Simulation summary

crystal & symmetry & case & theory & remark & E$_{rel}$ (reference: P$\bar{3}$m1 ordering, 10% unlike pairs) [meV/atom] \\
\hline
LuHBrI & P$\bar{3}$m1 & P$\bar{3}$m1 configuration, 25% heteroatomic pairs & revPBE0 & doubtful: it includes the strain energy of another functional's geometry & -0.005 \\